Within HSE06 on r2SCAN geometries, an H atom (of a hydroxyl; nearest O at 0.976 and 2.14 Å; its O has In at 2.18 Å (which has 4 O), In at 2.24 Å (6 O), Ga at 2.24 Å (5 O)) at interstitial H (charge -1; as a hydroxyl; nearest metals In at 2.4 Å, Ga at 2.6 Å, In at 2.8 Å, Ga at 3.1 Å and Ga at 3.3 Å) in non-crystalline In-Ga oxide of metal composition In:Ga = 1:1 (remark: such values missed their lab check, which had only other elements; a learned potential made the glass; metals trap two of the electrons, and in HSE06 such forms are almost never as stable as charge +1) is found to have a ²H quadrupolar coupling constant (C_Q) of 0.272 MHz and an asymmetry ηQ of the quadrupole coupling tensor of 0.05.